Computed values

With transition-state theory on r²SCAN+rVV10, we obtain for the etch step (*O)SiF3 + NH3(g) → *OH + SiF3(NH2)(g) (NH3 breaking the last Si-O back bond; once the site has reacted with 2 HF) on amorphous SiO2 surface with a coverage of 4.1 OH/nm² (at the Si atom initially coordinated to three F at 1.56, 1.57 and 1.57 Å and one O at 1.60 Å, breaking the 1.60 Å bond, 1.45 nm² supercell) (remark: this method missed its lab check on barriers; a higher saddle may lie on the way; one patch of a glass that a learned potential made; one site of one small amorphous model; the surface is metastable, as it has a lower form) a log10 of the forward rate per vacant site (s⁻¹) from the gas at a reactant partial pressure of 1 Torr and 250 °C of -6.2, a log10 of the forward rate per vacant site (s⁻¹) from the gas at a reactant partial pressure of 1 Torr and 600 °C of -3.1, a log10(k/s⁻¹) for barrier crossing from the adsorbed state at 25 °C of -14.8, a log10(k/s⁻¹) for barrier crossing from the adsorbed state at 250 °C of -2.8 and a log10(k/s⁻¹) for barrier crossing from the adsorbed state at 600 °C of 3.6. With CCSD(T)//ωB97X-D3(BJ), we obtain for the dissociation of an isolated InHI molecule into InH and I⁻ upon capture of a free electron (remark: not checked against measurements) a thermochemical reaction threshold ΔE(0 K) of -1.44 eV. Calculations on La4C2Br5 (Immm) (r²SCAN geometry, a < b < c setting) with r²SCAN with spin–orbit coupling (remark: without dispersion, so weakly bound layers or chains may lie too far apart) yield a ρ₀λ product along a (constant mean free path approximation) of 27.0 ×10⁻¹⁶ Ω m², a ρλ along the b axis at constant λ of 265 ×10⁻¹⁶ Ω m², a ρλ along the c axis at constant λ of 2790 ×10⁻¹⁶ Ω m² and a ρλ (constant λ, from direction-averaged σ) of 73.0 ×10⁻¹⁶ Ω m². With r²SCAN+rVV10, we obtain for TiF4 adsorbed on bare Rh(111) (coverage 1.01 per nm², intact) a shortest Ti-Rh bond length between adsorbate and surface of 2.40 Å, a shortest F-Rh bond length between adsorbate and surface of 2.18 Å and a largest change in d(Ti–F) from the free to the adsorbed molecule of 0.171 Å.